formula, space group, system, measured, theory, remark, result
Ga3PSb2, I-4m2, "(100) surface, 6.3 Å film", -, PBE, -, surface energy σ 0.5 J/m²
(010)-oriented sodium aluminate surface, "Pna21, orthorhombic", 3.5 Å slab, -, SCAN, doubtful: it includes the strain energy of another functional's geometry, surface energy σ 1.5 J/m²
4H-silicon carbide, "P63mc, hexagonal", "neutral V_{C} (site 1 of 2), 72-atom host supercell", "undoped SiC (4H, P63mc): band gap = 3.25 eV (300 K)", HSE06, "doubtful: the moment doesn't fit the electron count, so bands are partly filled on this k-mesh", calculated largest energy gap near the Fermi level 1.674 eV; calculated E_LUMO − E_HOMO 0.000 eV; cell spin magnetic moment 1.5 Bohr magnetons; largest single-site spin moment (m_max) 0.102 Bohr magnetons
Cu2SSe, "P3m1, trigonal", "Sb_{Se} (site 2 of 3), x_Sb = 16.7%", -, PBE, -, N(E) within ~0.4 eV of EF 0.331 states/eV per atom
Al3PSb2, "Cm, monoclinic", "Sn_{P}, site fraction 1/5", -, PET-MAD-S 1.6 (machine-learned potential), -, substitution energy 2.2 eV
(11-20)-oriented HfTaCN surface, "R3m, rhombohedral", 6.3 Å slab, -, PBEsol, -, surface energy σ 3.3 J/m²
(111)-oriented antifluorite magnesium germanide surface, "Fm-3m, cubic", 11.1 Å slab, -, LDA, doubtful: it includes the strain energy of another functional's geometry, surface energy σ 0.7 J/m²
(100)-oriented hafnium titanate surface, "C2/m, monoclinic", 15.1 Å slab, -, PBE, -, ionisation energy 5.9 eV
InGaS2, "R3m, rhombohedral", "neutral V_{In}, 28-atom host supercell", -, PBE+D3(BJ), -, mean outward relaxation of the nearest neighbours around the defect 0.214 Å; largest atomic shift in the host crystal 1.500 Å
(010)-oriented HfTiSi4 surface, "Amm2, orthorhombic", 3.6 Å slab, -, PBEsol, -, N(E) within ~0.2 eV of EF 1.145 states/eV per atom
(11-20)-oriented MgCd2ZnO4 surface, "P3m1, trigonal", 6.8 Å slab, -, LDA, -, calculated band gap 1.0 eV
Pt3SeS5, -, sheet, -, r2SCAN, doubtful, electron affinity 4.7 eV